## reaction Ir(Cp)* → Ir* + (Cp)* on Ir(111) precovered with 5.8 O per nm², 1.03 nm² of surface per periodic cell
rev-vdW-DF2 results
remark: this method puts whole depositions too far uphill
reaction energy for separately adsorbed reactants and products: 0.32 eV

## *CHCOH → *CCOH + *H over Rh(211)
optB88-vdW//rev-vdW-DF2 results
remark: not checked against measurements
reaction energy for separately adsorbed reactants and products: -0.15 eV

## transfer of one chlorine atom from SiCl$_{2}$* to the surface, leaving SiCl*, on Ni/Si-terminated NiSi(111) with Si preadsorbed at an areal density of 13.0 nm⁻², 1.16 nm² of surface per periodic cell
rev-vdW-DF2 results
remark: not checked against measurements
reaction energy for separately adsorbed reactants and products: -0.21 eV

## the reaction CH3NC(CH3)NC* → CH2NC(CH3)NC* + H* on Ru(10-15)
rev-vdW-DF2 results
remark: not checked against measurements
reaction energy for separately adsorbed reactants and products: -0.40 eV

## the reaction Al(CH3CH(CH2)CH3)3* + TiCpCl3* → Al(CH3CH(CH2)CH3)3Cl* + TiCpCl2* on Al-terminated γ-TiAl(110)
RPBE//rev-vdW-DF2 results
remark: this method puts whole depositions too far uphill; may include the slab's own magnetism
reaction energy for separately adsorbed reactants and products: -0.72 eV

## amorphous HfO$_{2}$ surface bearing 6.7 OH groups per nm², reaction O-H* + Hf(NMe2)4 → O-Hf(NMe2)3* + HNMe2 (Hf(NMe2)4 = tetrakis(dimethylamido)hafnium) at a full inhibitor layer of benzenethiol (bound by PhSH + OH* → C6H5S* + H2O; 4.2 per nm²), cell footprint 1.19 nm²
optB88-vdW//r2SCAN+rVV10 results
remark: not checked against measurements; a surface atom is drawn up, over an unknown barrier; one patch of a glass that a learned potential made
reaction energy from the separated reactants to the adsorbed products: 1.15 eV

## amorphous Si$_{3}$N$_{4}$, surface groups: 4.3 NH$_{2}$/nm² + 4.3 NH/nm², reaction N-H* + HfCp(NMe2)3 → N-Hf(C5H5)(NMe2)2* + HNMe2 (HfCp(NMe2)3 = (cyclopentadienyl)tris(dimethylamido)hafnium) at a full inhibitor layer of butylamine (bound by BuNH2 → C4H11N*; 1.7 per nm²), less one molecule per cell,, cell footprint 1.16 nm²
optB88-vdW//r2SCAN+rVV10 results
remark: not checked against measurements; a spectator ligand has slipped on or left its metal; its edge-sharing tetrahedra may be unusually reactive; one patch of a glass that a learned potential made; the slab has a lower form
reaction energy from the separated reactants to the adsorbed products: -1.20 eV

## surface reaction CHC(O)CH$_{2}$O* + O* ⟶ CHC(O)CHO* + OH* on the Cu(111) slab
RPBE//rev-vdW-DF2 results
remark: not checked against measurements
reaction energy for separately adsorbed reactants and products: -0.81 eV

## *CH$_{3}$CH$_{2}$CHCH$_{2}$ → *CH$_{3}$CHCHCH$_{2}$ + *H over Mo(110)
RPBE//rev-vdW-DF2 results
remark: not checked against measurements
reaction energy for separately adsorbed reactants and products: -0.37 eV

## (101) surface of α-cristobalite SiO$_{2}$ with a single-silanol density of 4.9 nm⁻², etch step (*O)3Hf(OH) + HF(g) + H2O(g) → (*O)3HfF + H2O(g) + H2O(g) (HF replacing OH, with H2O as the proton's relay; Hf in place of the reacting Si atom), computational cell spanning 1.63 nm² in the surface plane
RPBE//r2SCAN+rVV10 results
remark: not checked against measurements
overall reaction energy (isolated reactants to isolated products): -0.66 eV
energy change on forming the adsorbed products from the separated reactants: -1.25 eV
E$_{des}$ (both gaseous products together): 0.59 eV

## bare (100) face of TiN, reaction [C6H6N]* + MoOCl4 → Cl* + [C6H6N]MoOCl3 at a full inhibitor layer of aniline (bound by aniline → C6H6N* + ½ H2; 4.5 per nm²), cell footprint 1.78 nm²
optB88-vdW//r2SCAN+rVV10 results
remark: not checked against measurements; other bonds change too
reaction energy from the separated reactants to the adsorbed products: -0.93 eV
overall reaction energy, separated reactants to separated products: 0.13 eV

## Si0.5Ge0.5(100)-(2×1), with one H on each dimer atom, reaction Ge-H* + SiHCl3 → Ge-SiHCl2* + HCl, 1.22 nm² cell
rev-vdW-DF2//r2SCAN+rVV10 results
remark: not checked against measurements; one random arrangement of the alloy; other bonds change too
reaction energy from the separated reactants to the adsorbed products: 0.23 eV
overall reaction energy, separated reactants to separated products: 0.37 eV
gaseous product desorption energy: 0.13 eV

## wurtzite-type CoO(0001) surface with a bridging OH coverage of 5.7 nm⁻² (model of the native oxide of Co), reaction OH* + aniline → NHPh* + H2O, cell footprint 1.40 nm²
optB88-vdW//r2SCAN+rVV10 results
remark: not checked against measurements; this method nearly closes the oxide's gap
reaction energy from the separated reactants to the adsorbed products: -0.85 eV
overall reaction energy, separated reactants to separated products: -0.08 eV
gaseous product desorption energy: 0.77 eV

## clean (110) surface of W, reaction MoO2Cl2 → MoOCl2* + O* (dissociative adsorption), cell cross-section 1.13 nm² parallel to the surface
r2SCAN+rVV10 results
remark: not checked against measurements
ΔE$_{rxn}$ from the separated reactants to the product: -5.43 eV

## the reaction AlH(CH3)* → AlH* + CH3* on Al-terminated RuAl(100)
optB88-vdW//rev-vdW-DF2 results
remark: this method puts whole depositions too far uphill
reaction energy for separately adsorbed reactants and products: 0.10 eV

## silicon (100)-(2×1) with a single chlorine on each dimer atom, etch step (*Si)2GeCl2 → the surface without it + GeCl2(g) (GeCl2 leaving; once the site has reacted with 1 Cl2; Ge in place of the reacting Si atom), simulation cell with a 1.18 nm² cross-section parallel to the surface
rev-vdW-DF2//r2SCAN+rVV10 results
remark: r2SCAN+rVV10 missed its lab check on desorption; includes the strain of a crowded layer
ΔE$_{r}$ for forming the separated products: 0.36 eV
energy change on desorption of the gaseous product: 0.29 eV